1. Ir [Fm-3m, No. 225], free-standing (110) slab, 0.68 nm thick,, 5 atomic layers, with 9.5 F atoms/nm² adsorbed in an ordered layer on the top face, 300 K, current along [1-10]: PBEsol on rescaled r²SCAN geometries (remark: not checked against measurements; functionals differ widely on its moments) ballistic conductance per width 13.7 G₀/nm, ballistic conductance per cross-sectional area 1.57 ×10¹⁵ S/m², ratio to the bulk's ballistic conductance per area 0.766, ratio to the bulk's conductivity (at the same constant relaxation time) 0.468, ratio to the clean film's ballistic conductance (along the same crystal direction) 0.888
2. W80C20 in amorphous form, melt-quenched: LDA on PBEsol geometries (remark: a learned potential made the glass) density of states at the Fermi level 0.57 states/(eV atom)
3. beta-Si3N4, niobium replacing silicon, net spin 1 μB at charge 0 and 2 μB at charge -1: r2SCAN meta-GGA (remark: such energies were too low in their lab check) vertical emission energy if radiative (electron capture at charge 0) 0.86 eV, vertical photoionization energy (electron release from charge -1) 2.44 eV, vertical emission energy if radiative (hole capture at charge -1) 2.55 eV, vertical photoionization energy (hole release from charge 0) 4.12 eV
4. a-In–Ga–Zn–O with cation ratio In:Ga:Zn = 1:1:4, O atom (neighbours Ga at 1.82 Å (which has 4 O), Zn at 1.92 Å (4 O), In at 2.19 Å (6 O)), defect-free, quenched sample 2, 1 eV broadening, energy scale calibrated to ZnO's measured peak: LAK with a full core hole on r²SCAN geometries (remark: not checked against measurements; a learned potential made the glass) peak cross-section of the O K-edge absorption (1st of 4 peaks) 1.03 Mb, peak cross-section of the O K-edge absorption (2nd of 4 peaks) 0.77 Mb, peak cross-section of the O K-edge absorption (3rd of 4 peaks) 0.72 Mb, peak cross-section of the O K-edge absorption (4th of 4 peaks) 0.47 Mb
5. isolated neutral Br–Sb diatomic system, lowest electronic state found, relative to the separate atoms: scalar-relativistic CCSD(T) (remark: not checked against measurements) interaction energy (1 Å apart) 213.5 eV, interaction energy (1.1 Å apart) 139.7 eV, interaction energy (1.2 Å apart) 93.43 eV, interaction energy (1.3 Å apart) 62.93 eV, interaction energy (1.4 Å apart) 42.12 eV, interaction energy (1.5 Å apart) 27.67 eV
6. a-In–Ga–Zn–O with cation ratio In:Ga:Zn = 2:1:2, Ga atom (bonded to 4 O at 1.79 to 1.91 Å), defect-free, quenched sample 3: r2SCAN meta-GGA (remark: such values missed their lab check; a learned potential made the glass) quadrupole coupling C_Q of ⁷¹Ga -25.1 MHz, field-gradient asymmetry η 0.53
7. ZnO (P63mc) with Ge on 2.78% of the Zn sites (1.2×10²¹ cm⁻³), periodic array of neutral dopants, at the undoped r2SCAN lattice, no spin-orbit coupling: r2SCAN meta-GGA (remark: not checked against measurements) number of free electrons per dopant 2
8. the reaction WBr* + H* → W* + HBr* on W(110): harmonic transition-state theory on rev-vdW-DF2 (remark: this method missed its lab check on barriers) log10 of the backward rate constant in s⁻¹ (300 °C, per site at unit coverages) 10.5
9. polar orthorhombic (Pca21) ZrO2 with Ca on 3.12% of the cation sites, compensating vacancies on 1.56% of the O sites and uncompensated vacancies on 1.56% of the O sites, stress-free, one quasi-random Zr31CaO62 cell, uniform polarization reversal through the tetragonal structure: r2SCAN meta-GGA (remark: not checked against measurements) switching barrier 36.8 meV per formula unit, energy of the reversed state relative to the start, with the dopants left in place 21.0 meV per formula unit, spontaneous polarization (half the charge switched along c) 46.7 μC/cm²
10. Ru [Fm-3m], in tension along [111], other stresses relaxed: r2SCAN meta-GGA (remark: past the first instability in r2SCAN) true tensile stress (at 5% tensile strain) 26.0 GPa, true tensile stress (at 7.5% tensile strain) 35.6 GPa, true tensile stress (at 10% tensile strain) 42.8 GPa, true tensile stress (at 12.5% tensile strain) 47.7 GPa, true tensile stress (at 15% tensile strain) 50.7 GPa, true tensile stress (at 17.5% tensile strain) 51.9 GPa
11. SiH3(NiPr2) on the dehydroxylated, siloxane-bridged α-quartz SiO2(0001) surface, coverage 0.70 per nm², intact: HSE06-D3//r²SCAN+rVV10 (remark: not checked against measurements) adsorption energy (negative if bound) -0.54 eV
12. a-In–Ga–Zn–O with cation ratio In:Ga:Zn = 2:1:1, O atom (bonded to 2 In and 1 Ga; 2.99 Å from the defect) at an O vacancy (charge +2; the missing O was bonded to 1 In, 1 Ga and 2 Zn; nearest metals Zn at 1.9 Å, In at 2.4 Å, Zn at 2.8 Å, Ga at 2.8 Å and Ga at 3.6 Å): HSE06 on r²SCAN geometries (remark: such values missed their lab check; a learned potential made the glass; includes a lasting rearrangement of the glass) quadrupole coupling C_Q of ¹⁷O 4.62 MHz
13. Ba/F co-substituted anatase TiO2 with 1 Ba on the Ti sublattice and 2 F on the O sublattice per 8 f.u., lowest arrangement found, stress-free, space group P-42m: DD-PBE0 on r²SCAN+rVV10 geometries (remark: not checked against measurements) calculated band gap 3.64 eV
14. F2 adsorbed on the bare a-InGaZnO4 surface (a = amorphous), coverage 0.86 per nm², intact: rev-vdW-DF2//r²SCAN+rVV10 (remark: not checked against measurements; one small patch, and a learned potential made the glass; at best metastable, as a reacted form is lower in r2SCAN+rVV10) adsorption energy (negative if bound) -0.14 eV
15. second transition state in the aqueous cleavage of the Ti-O bond of Ti(OH)3-OSi(OH)3 (a cluster model of a silicate of Ti) by HCl, 3 further explicit waters, etchant at 1 mol/L, its parts already together, a path on which the metal first binds the new group; at this point: H transfer: B3LYP-D4/C-PCM Ti-O distance (bond to the leaving group) 2.034 Å, magnitude of the imaginary frequency 409 cm-1
16. α-GaN, complex formed by silicon replacing gallium and a hydrogen interstitial, charge 0, Cs symmetry, local vibrational mode: the 7th highest of 11, in a phonon gap: r2SCAN meta-GGA share of the mode's kinetic energy (on an N 1.94 Å from the defect's Si) 0.36, share of the mode's kinetic energy (on an N 1.82 Å from the defect's Si, the higher in share of 2 such) 0.29, share of the mode's kinetic energy (on the defect's Si) 0.11, share of the mode's kinetic energy (on an N 1.82 Å from the defect's Si, the lower in share of 2 such) 0.02
17. isolated neutral Ru–Sn diatomic system, lowest electronic state found, classical scattering by the repulsive part of the potential, by centre-of-mass energy: scalar-relativistic LDA (remark: not checked against measurements) momentum-transfer cross section (at 100 eV) 5.18 Å², momentum-transfer cross section (at 300 eV) 3.36 Å², momentum-transfer cross section (at 1000 eV) 1.88 Å², momentum-transfer cross section (at 3000 eV) 1.04 Å²
18. Ruddlesden-Popper phase Sr2TiO4, (001) film at +2% biaxial strain, space group Fmm2, the ideal Ruddlesden-Popper cell's axes a ≤ b: GGA-PBEsol (remark: not checked against measurements; functionals disagree on whether it's polar; the cell is polar, so this may be a frozen ferroelectric's response) ionic polarization from formal charges 7.4 μC/cm²
19. diamond cubic Si, complex formed by a carbon interstitial and a fluorine interstitial, charge 0, spin 1/2, about Cs symmetry, nucleus: Si with 1 C at 1.87 Å and 3 Si at 2.32 to 2.47 Å, 1.87 Å from the atom with the most spin: HSE06 hybrid DFT (remark: sensitive to the k-mesh) net spin on the atom (in its Voronoi cell) 0.010 electrons, net s spin on the atom (in its PAW sphere) -0.004 electrons, net p spin on the atom (in its PAW sphere) -0.010 electrons, net d spin on the atom (in its PAW sphere) 0.011 electrons
20. Sc,V-codoped polar orthorhombic ZrO2 (Pca2₁) with 3.12% Sc and 3.12% V on the cation sites, stress-free, one quasi-random Zr30ScVO64 cell, single domain, axis 1 the long one and 3 along the polarization as counted from fluorite: r²SCAN+rVV10 (remark: not checked against measurements) piezoelectric constant d33 -2.4 pm/V, piezoelectric constant d31 -4.8 pm/V, piezoelectric constant d32 -3.3 pm/V, piezoelectric constant d15 -5.1 pm/V, piezoelectric constant d24 8.9 pm/V, piezoelectric constant d33,f of a clamped film (along c) -4.73 pm/V
21. dissociative attachment of a free electron to PO2Cl (gas phase, products PO2⁻ and Cl): r²SCAN-D4//ωB97X-D3(BJ) (remark: not checked against measurements) thermochemical threshold energy at 0 K 0.33 eV
22. 4H-SiC [P63mc], interstitial C next to interstitial H, 4H polytype, charge +1, Cs symmetry, local vibrational mode: the 4th highest of 6, a bend or wag of H across its bond to C: r2SCAN meta-GGA harmonic wavenumber 1179 cm-1, harmonic wavenumber (¹³C in place of ¹²C at the defect's C) 1178 cm-1
23. pre-reactive complex for gas-phase ligand exchange between InCl3 and Al(C2H5)3 to form In(C2H5)Cl2 and Al(C2H5)2Cl, singlet: PW6B95-D3(BJ)//ωB97X-D3(BJ) (remark: not checked against measurements) enthalpy at 298 K relative to the separated reactants -59.2 kJ/mol
24. a free-standing (100) film of 6 cation layers cut from antipolar orthorhombic (Pbca) Hf0.5Zr0.5O2, indexed on a 10.0 × 5.2 × 5.1 Å cell, Hf and Zr in alternate planes, with 1 × (O replaced by 2 F) on each face per 27 Å² cell: HSE06 on r²SCAN+rVV10 geometries (remark: not checked against measurements; the k-mesh can miss a band edge) electron affinity (from the bulk band edge, mean of both faces) 4.24 eV